Calculated properties

fcc Cu Σ3(112)[1-10] symmetrical tilt grain boundary with Cl solute, one solute atom per 0.63 nm²; RPBE (remark: only its sign in r2SCAN was checked against measurements); Rice-Wang change in the work of separation per solute atom (negative if embrittling) (solute at its most stable site on either fracture surface): -3.23 eV